At the r2SCAN level, Y3RuZn2 (Cmmm) shows a formation energy of -0.40 eV atom⁻¹.

At the r2SCAN level, Rb2NbO2F3 (Pnma, orthorhombic) shows a formation energy of -3.10 eV atom⁻¹.

At the r2SCAN level, Mg3Pd4Ga4 (Immm, orthorhombic) shows a formation energy of -0.53 eV atom⁻¹.

According to r2SCAN, YAg4 (I4/m, tetragonal) has a formation energy of -0.21 eV atom⁻¹.

At the r2SCAN level, Y4Mg5Zr (P4/mmm, tetragonal) shows a formation energy of -0.06 eV atom⁻¹.

At the r2SCAN+U level, RaCe2VO5 (Immm, orthorhombic) shows a formation energy of -3.21 eV atom⁻¹.

At the r2SCAN level, LaPtCuGe2 (I-4m2, tetragonal) shows a formation energy of -0.79 eV atom⁻¹.

According to r2SCAN, Ir4ZnAl3 (R-3m) has a formation energy of -0.89 eV atom⁻¹.

According to r2SCAN, ZnGe(SO4)3 (R3c) has a formation energy of -1.45 eV atom⁻¹.

At the r2SCAN level, La2RuAuN (P4/mmm, tetragonal) shows a formation energy of -0.90 eV atom⁻¹.

At the r2SCAN+rVV10 level, Na2SrCeCl8 (P2/m) shows a formation energy of -2.35 eV atom⁻¹.

At the r2SCAN level, Dy3NS3 (Pnma, orthorhombic) shows a formation energy of -2.31 eV atom⁻¹.

According to r2SCAN, YRuCuGe2 (I-4m2) has a formation energy of -0.53 eV atom⁻¹.

According to r2SCAN, Na3Zn2RhO6 (C2/m) has a formation energy of -1.46 eV atom⁻¹.

At the r2SCAN+rVV10 level, K3YAc2Se6 (C2/m) shows a formation energy of -2.07 eV atom⁻¹.

At the r2SCAN level, LaY14Sc (P4/mmm, tetragonal) shows a formation energy of 0.08 eV atom⁻¹.

At the r2SCAN+U level, AcBiCr2O6 (R3) shows a formation energy of -2.52 eV atom⁻¹.

At the r2SCAN+rVV10 level, Rb2Li4BiSb (Pmm2, orthorhombic) shows a formation energy of -0.64 eV atom⁻¹.

At the r2SCAN level, Y2Sc2C3 (C2/m) shows a formation energy of -0.48 eV atom⁻¹.

At the r2SCAN level, Fe3Co2Pt3 (Immm, orthorhombic) shows a formation energy of -0.22 eV atom⁻¹.

At the r2SCAN+rVV10 level, K2CaUS4 (P2/m) shows a formation energy of -1.93 eV atom⁻¹.

According to r2SCAN, TaNb6Ru (I4/mmm, tetragonal) has a formation energy of -0.13 eV atom⁻¹.

At the r2SCAN+rVV10 level, Ba3PdP (P21/c, monoclinic) shows a formation energy of -0.84 eV atom⁻¹.

At the r2SCAN level, La2ScRhO6 (P21/c, monoclinic) shows a formation energy of -3.12 eV atom⁻¹.

According to r2SCAN, TiNi7 (Fm-3m, cubic) has a formation energy of -0.15 eV atom⁻¹.

According to r2SCAN+rVV10, Cs2PaBr2Cl4 (C2/m, monoclinic) has a formation energy of -2.27 eV atom⁻¹.

According to r2SCAN, Y4Ni3Cu (Pmm2, orthorhombic) has a formation energy of -0.34 eV atom⁻¹.

At the r2SCAN+rVV10 level, Rb4LiCe3Te8 (R-3m) shows a formation energy of -1.42 eV atom⁻¹.

At the r2SCAN level, Mo12NiAl3 (Pmmm) shows a formation energy of -0.17 eV atom⁻¹.

According to r2SCAN, Y3Fe4B4C3 (I4/mmm, tetragonal) has a formation energy of -0.39 eV atom⁻¹.

At the r2SCAN+rVV10 level, CuCdBr4 (P21/c, monoclinic) shows a formation energy of -0.71 eV atom⁻¹.

At the r2SCAN level, KLaCr2O8 (P21/c, monoclinic) shows a formation energy of -2.44 eV atom⁻¹.